Within DD-r2SCANH, Nb₂Tl₅S₄Cl₉ (space group Immm) is found to have a calculated widest gap near the Fermi level of 3.233 eV and a calculated gap between filled and empty levels of 3.233 eV.
Within HSE06, NbGaF6 (space group R-3) is found to have a calculated widest gap near the Fermi level of 4.119 eV and a calculated gap between filled and empty levels of 4.119 eV.
Within HSE06, Mg substituting for Sn (next to 4 Si) in Si2GeSn (space group P1) (1 in 8) is found to have a calculated widest gap near the Fermi level of 0.456 eV.
Within HSE06, Te substituting for Mg in MgLa2GeO6 (space group R-3) (1 in 4) is found to have a calculated widest gap near the Fermi level of 2.875 eV and a calculated gap between filled and empty levels of 2.875 eV.
Within HSE06, the point defect Cu_Zn (site 1 of 2) in ordered Cd₀.₇₅Zn₀.₂₅S (space group P3m1) (sublattice concentration 1/6) is found to have a calculated widest gap near the Fermi level of 1.192 eV, a calculated gap between filled and empty levels of 0.987 eV, a net spin moment of the cell of 1 μB and a largest spin moment on one atom of 0.548 μB.
Within r2SCAN+D3(BJ)-ATM, the point defect P_Se in MgZnSeTe (space group R3m) (sublattice concentration 1/16) is found to have a calculated widest gap near the Fermi level of 2.249 eV and a calculated gap between filled and empty levels of 0.000 eV.
Within r2SCAN+rVV10, Hg substituting for Au in CaYAuSeTe2 (space group Cmcm) (1 in 6) is found to have a calculated widest gap near the Fermi level of 0.686 eV and a calculated gap between filled and empty levels of 0.000 eV.
The neutral point defect Sr_Ba in ordered Ba₀.₅Sr₀.₅Te (space group P4/mmm) (32-atom supercell) was studied in HSE06, where its calculated widest gap near the Fermi level equals 2.423 eV and its calculated gap between filled and empty levels equals 2.423 eV.
Within HSE06, Zr2NiS4 (space group Cm) is found to have a calculated widest gap near the Fermi level of 0.809 eV and a calculated gap between filled and empty levels of 0.809 eV.
The neutral point defect Te_Cd (site 3 of 5) in ordered CdS₀.₂Te₀.₈ (space group Cm) (30-atom supercell) was studied in PBEsol, where its calculated widest gap near the Fermi level equals 0.492 eV and its calculated gap between filled and empty levels equals 0.492 eV.
Within rVV10, the point defect Sb_As (site 1 of 4) in anorpiment (As₂S₃) (sublattice concentration 1/16) is found to have a calculated widest gap near the Fermi level of 1.589 eV and a calculated gap between filled and empty levels of 1.589 eV. When undoped As2S3 (amorphous) is measured, the optical gap is 2.28 eV (300 K, photon energy where absorption coefficient is 100 cm-1, optical absorption).
Within r²SCAN, Al₃BP₃As (space group Pmm2) is found to have a calculated widest gap near the Fermi level of 1.074 eV and a calculated gap between filled and empty levels of 1.074 eV.